KLa$_{2}$InO$_{5}$ (space group I4/mcm) was studied in DFT-r2SCAN, where its atomic volume equals 16.4 Å³ per atom. GaSiTe (space group R$\bar{3}$m) was studied in r²SCAN+D4, where its atomic volume equals 26.7 Å³ per atom.